an extra Hf atom in amorphous Si3N4 (charge +4, mean over cells' lowest sites) was studied in r²SCAN (remark: this method missed its lab check; a learned potential made the glass; the guest binds to a flaw of the glass in some cells), where its separation of the hafnium atom from its closest neighbor equals 2.00 angstrom.